Computed values

MgSc4Ag5 in P4/mmm, (101) surface, 9.8 Å film; GGA-PBEsol; surface energy: 1.48 J/m2
Li2ZrF6 in P-31m, (11-20) surface, 5.0 Å film; HISS; ionization energy: 11.16 eV
Co$_{3}$Ga$_{4}$ in R-3m, (0001) face, thickness t = 12.8 Å; r2SCAN+rVV10; surface energy: 1.76 J/m2
AuAgIn in I4mm, neutral Ag-on-Au antisite, 27-atom cell, from the pure elements; r2SCAN+D3(BJ); formation enthalpy: 0.32 eV
CaZrIr4Si4 in P4/mmm, Ge substituting for Si (site 2 of 2), 1 in 16; r2SCAN+SOC; substitutional energy: 0.70 eV
Li$_{2}$MgMnF$_{6}$ in R3, Pb dopant on a Li site (PbLi) (site 1 of 2), substitution level 1/8; r2SCAN+rVV10; computed widest DOS gap near the Fermi level E$_{F}$: 1.722 eV; computed highest occupied to lowest unoccupied eigenvalue gap: 1.437 eV
Pd4Co3CuO8 in R-3m; r²SCAN; atomic volume: 10.5 Å^3/atom
RbAu$_{3}$Se$_{2}$ in P-3m1; PET-OMat-S+D3(BJ) (machine-learned potential) (remark: doubtful: it relaxed to a cell whose proportions differ from the given one's by over 8%); c$_{44}$: 14.09 GPa; Poisson's ratio (Voigt–Reuss–Hill average): 0.304; v$_{L}$ (polycrystal): 1.862 km s⁻¹; shear sound speed (polycrystalline): 0.988 km s⁻¹; Debye temperature (elastic): 108.8 K